r²SCAN+rVV10 gives 2L-CrAgP$_2$S$_6$ (remark: this method failed a lab check: work of separation) a separation work of 0.25 J/m2.

r²SCAN+rVV10 gives TiGe$_2$(010) [Fddd] on top of PbCl$_2$(001) [Pnma] a shortest interatomic distance across the interface of 2.32 Å and an interface dipole Δ of 0.87 eV.

r²SCAN with HSE06 band edges predicts that a NbAl$_3$/6H-SiC(000-1) stack (remark: this method failed its lab check) has an E$_c$ − E$_F$ at the interface of 1.96 eV and an E$_F$ − E$_v$ at the interface of 0.95 eV.

HSE06 + SOC gives the AlP/Al$_x$Ga$_{1-x}$P (x = 0.8125) heterojunction, pseudomorphic on GaP$_{0.875}$Sb$_{0.125}$(110) a CBO (Al$_{0.8125}$Ga$_{0.1875}$P − AlP) of 0.109 eV, a VBO (AlP − Al$_{0.8125}$Ga$_{0.1875}$P) of -0.113 eV, a calculated energy gap of AlP of 2.195 eV and a calculated energy gap of Al$_{0.8125}$Ga$_{0.1875}$P of 2.191 eV.

r²SCAN+rVV10 with HSE06 band edges predicts that InGaSb$_2$(100) [P-4m2] [zincblende (110)] grown on La$_2$SiO$_5$(010) [P2$_1$/c] has a VBO (InGaSb$_2$ − La$_2$SiO$_5$) of 3.69 eV and a CBO (InGaSb$_2$ − La$_2$SiO$_5$) of -2.44 eV.

r²SCAN+rVV10 predicts that Pa-3 MgTe2(110) on Pnma ScAlO3(100) has an interface separation energy of 1.15 J/m2, a shortest interatomic distance across the interface of 2.06 Å and an interface dipole Δ of 1.30 eV.

HSE06 + SOC gives the MgS$_{1-x}$Te$_x$ (x = 0.5625)/AlSb heterojunction, pseudomorphic on AlSb(110) a VBO (MgS$_{0.4375}$Te$_{0.5625}$ − AlSb) of -1.432 eV, a calculated energy gap of MgS$_{0.4375}$Te$_{0.5625}$ of 2.711 eV and a calculated energy gap of AlSb of 1.543 eV.

r²SCAN+rVV10 with HSE06 band edges predicts that SrCuAs(10-10) [P6$_3$/mmc] grown on SrZrO$_3$(100) [Pm-3m] has a VBO (SrCuAs − SrZrO$_3$) of 3.65 eV and a CBO (SrCuAs − SrZrO$_3$) of -0.68 eV.

r²SCAN predicts that Te incorporated on the As sublattice at the AlAs-on-GaAs(001) interface (1.56 × 10¹⁴ atoms per square centimeter) has a segregation energy from bulk GaAs of 0.03 eV, a segregation energy from bulk AlAs of -0.03 eV and a site-energy difference ΔE (AlAs interior − GaAs interior) of 0.06 eV.

r²SCAN with hybrid band edges predicts that a MoTe$_2$ monolayer channel with an a-Si$_{0.6}$Ta$_{0.4}$O$_{1.6}$N$_{0.4}$ dielectric (remark: a learned potential made the glass; this method failed its lab check) has a CBO (Si$_{0.6}$Ta$_{0.4}$O$_{1.6}$N$_{0.4}$ − MoTe$_2$) of 0.957 eV and a VBO (MoTe$_2$ − Si$_{0.6}$Ta$_{0.4}$O$_{1.6}$N$_{0.4}$) of 3.138 eV.

r²SCAN with HSE06 band edges predicts that a MgAg/4H-SiC(0001) stack (remark: this method failed its lab check) has an E$_c$ − E$_F$ at the interface of 1.45 eV and an E$_F$ − E$_v$ at the interface of 1.69 eV.

r²SCAN+rVV10 with HSE06 band edges gives MoTeS on HfS2 (remark: this method failed a lab check: barrier for holes) a VBO (HfS$_2$ − MoTeS) of -0.629 eV.

r²SCAN with HSE06 band edges gives MoW on amorphous SiO2 (remark: a learned potential made the glass; doubtful) an E$_F$ − E$_v$ at the interface of 5.155 eV.

r²SCAN+rVV10 gives HfO$_2$(100) [P4$_2$/nmc] (distorted by relaxation) on top of TiAl(101) [P4/mmm] (remark: this method missed its lab check) a film ε$_∞$,zz (z along the surface normal) of 4.89.

r²SCAN+rVV10 predicts that the B-type pentoxide-type Ta$_2$O$_5$(111)–TiN(001) interface has an interface distance d$_{int}$ of 1.88 Å.

r²SCAN+rVV10 predicts that InGaP$_2$(100) [P-4m2] [zincblende (110)] on top of InS(010) [Pnnm] has an interface separation energy of 1.14 J/m2, a shortest interatomic distance across the interface of 2.29 Å and an interface dipole Δ of -0.94 eV.

r²SCAN predicts that a GaN channel with an a-In$_{0.6}$Si$_{0.4}$O$_{1.7}$ dielectric (remark: a learned potential made the glass) has an insulator density of 4.843 g cm⁻³ and an ion-clamped dielectric constant of the insulator of 3.234.

r²SCAN+rVV10 predicts that the lithium niobate-type LiNbO$_3$(11−20)–Tl(0001) interface has an interface distance d$_{int}$ of 2.50 Å.

r²SCAN with HSE06's opening predicts that a-SiO$_2$/largely crystalline HfO$_2$ with a mixed NbO_x–GeO_x layer (75% Nb, 25% Ge) (remark: a learned potential made the glass) has a calculated slab E$_g$ of 4.210 eV.

r²SCAN+rVV10 gives HgCdTe$_2$(100) [P-4m2] [zincblende (110)] on top of RbAu(110) [Pm-3m] an interface separation energy of 0.54 J/m2, a shortest interatomic distance across the interface of 2.70 Å and an interface dipole Δ of 1.97 eV.

r²SCAN+rVV10 with dielectric-dependent hybrid r²SCAN band edges gives F-43m CuBr(100) on F-43m GaP(100), fit 2 (remark: not checked against measurements) a VBO (CuBr − GaP) of 0.10 eV and a CBO (CuBr − GaP) of 0.47 eV.

r²SCAN+rVV10 with HSE06 band edges predicts that Ag$_3$PS$_4$(010) [Pmn2$_1$] grown on Cu$_2$CdSiS$_4$(010) [Pmn2$_1$] has a VBO (Ag$_3$PS$_4$ − Cu$_2$CdSiS$_4$) of -0.12 eV and a CBO (Ag$_3$PS$_4$ − Cu$_2$CdSiS$_4$) of -0.18 eV.

r²SCAN predicts that a NbC/AlP(110) stack has an energy per unit interface area of 1.06 J/m2.

HSE06 + SOC gives Al0.4375Ga0.5625P/In0.25Al0.3125Ga0.4375P on Al0.4375Ga0.5625P(001) a CBO (In$_{0.25}$Al$_{0.3125}$Ga$_{0.4375}$P − Al$_{0.4375}$Ga$_{0.5625}$P) of 0.003 eV, a VBO (Al$_{0.4375}$Ga$_{0.5625}$P − In$_{0.25}$Al$_{0.3125}$Ga$_{0.4375}$P) of -0.215 eV, a calculated energy gap of Al$_{0.4375}$Ga$_{0.5625}$P of 2.235 eV and a calculated energy gap of In$_{0.25}$Al$_{0.3125}$Ga$_{0.4375}$P of 2.023 eV.

r²SCAN+rVV10 gives FeNi$_3$(111) [Pm-3m] on top of GeSb$_2$Te$_4$(0001) [R-3m] (remark: this method failed a lab check: work of separation) an interface separation energy of 1.47 J/m2.

r²SCAN+rVV10 predicts that NbC(100) [Fm-3m] on top of Ti$_2$C(100) [Fd-3m] has an interface separation energy of 4.40 J/m2, a shortest interatomic distance across the interface of 2.10 Å and a work function difference (NbC minus Ti$_2$C) of -0.10 eV.

r²SCAN+rVV10 gives MgGeN$_2$(100) [Pna2$_1$] on top of MgAl$_2$C$_2$(10-11) [P-3m1] an interface separation energy of 1.79 J/m2, a shortest interatomic distance across the interface of 1.90 Å and an interface dipole Δ of 1.15 eV.

r²SCAN+rVV10 with HSE06 band edges gives V$_2$O$_5$(001) [P2$_1$/m] grown on HfO$_2$(101) [P4$_2$/nmc] a VBO (V$_2$O$_5$ − HfO$_2$) of -1.48 eV and a CBO (V$_2$O$_5$ − HfO$_2$) of -4.95 eV.

r²SCAN+rVV10 gives Pd(111)/ZrSe$_2$ monolayer an unrelaxed work of separation W$_{sep}$ of 1.323 J/m2, a vertical distance between the monolayer and the surface of 2.25 Å, a WF of the contact of 5.298 eV and a sheet-induced vacuum level shift of -0.086 eV.

r²SCAN+rVV10 with HSE06 band edges gives Y$_3$Al$_5$O$_{12}$(110) [Ia-3d] grown on Mg$_2$V$_2$O$_7$(001) [P-1] a VBO (Y$_3$Al$_5$O$_{12}$ − Mg$_2$V$_2$O$_7$) of 0.45 eV and a CBO (Y$_3$Al$_5$O$_{12}$ − Mg$_2$V$_2$O$_7$) of 2.47 eV.

HSE06 + SOC gives the In$_x$Al$_{1-x}$As (x = 0.75)/InAs$_{1-x}$P$_x$ (x = 0.3125) heterojunction, pseudomorphic on InAs$_{0.6875}$P$_{0.3125}$(001) a CBO (InAs$_{0.6875}$P$_{0.3125}$ − In$_{0.75}$Al$_{0.25}$As) of -0.184 eV, a VBO (In$_{0.75}$Al$_{0.25}$As − InAs$_{0.6875}$P$_{0.3125}$) of 0.005 eV, a calculated energy gap of In$_{0.75}$Al$_{0.25}$As of 0.784 eV and a calculated energy gap of InAs$_{0.6875}$P$_{0.3125}$ of 0.605 eV.

r²SCAN predicts that a NbPd$_3$/Cd$_2$SeTe(001) stack has an energy per unit interface area of 0.59 J/m2.